Task: estimate the DFT (r2SCAN) result for rhombohedral Zr₅C₄O(101̄1) surface (R3̄m) (half a plane of C termination above Zr, C, Zr, C, Zr and C).
Answer: WF 3.93 eV

Q: What does DFT (r2SCAN) give for monoclinic Au₅Mn₂(001) surface (C2/m) (half a plane of Au termination above Au, Mn, Au, Au and Mn)?
A: The WF is 4.83 eV.